| Formula | Symmetry | Functional | Remark | Heat of formation [eV atom⁻¹] |
|---|---|---|---|---|
| Al4ZrTiO10 | Amm2 | SevenNet-l3i5 (machine-learned potential) | - | -3.03 |
| Hf2ZrPd4Ge2Si2 | Immm | r2SCAN | - | -0.85 |
| Ni3Pb | Pm-3m | MACE-MPA-0 (machine-learned potential) | - | 0.15 |
| ReFeRhGe | F-43m | r2SCAN | doubtful | 0.24 |
| TiMoCo6 | P-6m2 | PBEsol | - | -0.21 |
| ZnIn2SnAs4 | I-42m | PET-OMat-S (machine-learned potential) | - | -0.20 |
| Cd2In2O5 | R3m | HSE06 | - | -1.34 |
| LiSc4Ru2 | R-3m | LDA | - | -0.36 |
| CeNiAlSn3 | Cmcm | MS1 | doubtful: it includes the strain energy of another functional's geometry | -0.43 |
| C6Cl8O4 | P-1 | LDA | doubtful: it includes the strain energy of another functional's geometry | -0.54 |
| Pd2Cd | P63/mmc | HSE06 | doubtful: it includes the strain energy of another functional's geometry | -0.43 |
| Au2CuPbTe4 | I-42m | r2SCAN | - | -0.09 |